First-principles data

Sn₄NbSc [F222] (biaxially strained by +2% in the (010) plane) was studied in PET-OMat-S (machine-learned potential), where its cell volume per atom equals 23 Å^3/atom.

Within PBEsol, Fe7Co5Ni2 [P2/m] (-2% uniaxial strain along [001]) is found to have a calculated energy band gap of 0.0 eV.

Within PBE+D3(BJ), AlGa₂InSe₄ [P3m1] is found to have a ΔHf of -0.5 eV/atom.

In₂CdSiO₆ [I4/m] (constrained to the MgIn₂SiO₆ lattice) was studied in LDA, where its avg. NN distance rNN equals 1.815 Å and its average distance from the Cd site to its 6 nearest neighbors equals 2.096 Å.

Within rev-vdW-DF2, CdI2-type SnSe₂ (+5.4% [11̄00]/[0001] shear strain) is found to have a lowest Γ-point phonon frequency excluding acoustic modes (imaginary reported as negative) of 116.3 cm-1.

Within LDA, Sc2Ge2Te5 [P-3m1] is found to have a calculated energy band gap of 0.6 eV.

anatase-type SnO₂ (biaxially strained by -1.2% in the (001) plane) was studied in PET-OMat-S (machine-learned potential), where its strain energy Es equals 2.663 meV/atom and its mean biaxial stress (tension positive) equals -2.538 GPa.

AlBNSb [R3m] was studied in PET-OMAD-S (machine-learned potential), where its C44 equals 49.14 GPa, its isotropic Poisson ratio (VRH) equals 0.259, its speed of sound (longitudinal, polycrystalline) equals 6.571 km s⁻¹, its speed of sound (shear waves, polycrystal) equals 3.748 km s⁻¹ and its θD from elastic constants equals 510.0 K.

Within PBEsol, Cu₂PBr [R3m] is found to have a density of states N(E) averaged over approximately EF ± 0.2 eV of 0.489 states/eV per atom and an average band velocity magnitude at EF of 4.646 10⁵ m/s.

rock-salt RbCl [Fm-3m] (+3% biaxial strain in the (001) plane) was studied in HSE06, where its calculated energy band gap equals 6.1 eV. Experiment gives unstrained RbCl (Fm-3m) a band gap of 8.29 eV.

Cd4BeTe5 [R3m] was studied in PBEsol, where its calculated density equals 5.732 g/cm^3, its avg. NN distance rNN equals 2.696 Å, its lattice constant a equals 4.463 Å, its cell length c equals 55.26 Å and its average distance from the Be site to its 4 nearest neighbors equals 2.595 Å.

Within PBEsol, AuScP [P6̄2m] (remark: doubtful) is found to have an avg. NN distance rNN of 2.541 Å.